Calculated properties

CHGNet 0.3.0+D3(BJ) (machine-learned potential) gives Li5HfP3 (space group C2/c) (-2.4% biaxial strain in the (001) plane, other dimensions held) a strain energy of 8.174 meV/atom and a mean in-plane normal stress in the tension-positive convention of -3.325 GPa. GGA-PBEsol predicts that HfRu2MoO8 (space group P2/m, monoclinic) has an average Mo-site bond length (6 nearest neighbors) of 1.997 Å.